K<sub>4</sub>SnPbSe<sub>2</sub>Te<sub>2</sub> (Pm) by r2SCAN+D3(BJ) (remark: doubtful: it includes the strain energy of another functional's geometry) -> ΔH<sub>mix</sub> relative to K<sub>2</sub>PbSeTe (P21/m) and K<sub>2</sub>SnSeTe (P21/m) 0.193 meV/atom